Calculated properties

Al₂Pt₃Mg₃ (P6₃/mcm), lead on the magnesium site, substituted fraction x = 1/12 by r2SCAN -> lattice constant a 7.626 Å, lattice constant c 5.269 Å, mean distance from the doped site to its 15 nearest neighbours 3.150 Å, change in volume per atom 1.143 %
Ag₂RaSiSe₄ (I222) by PET-MAD-S 1.6 (machine-learned potential) (remark: doubtful: it relaxed to a cell whose proportions differ from the given one's by over 8%; without LO-TO splitting) -> highest zone-center phonon frequency 389 cm⁻¹
Ca₂PN₃ (Cmce), (001)-oriented surface, t_film = 5.6 Å by AM05 (remark: doubtful: it includes the strain energy of another functional's geometry) -> surface energy 1.21 J/m²
W2Ga2Al7, (010) film, about 12 Å thick (on the ordered crystal's own axes) by r2SCAN -> density of states within about 0.2 eV of the Fermi level 0.465 states/eV per atom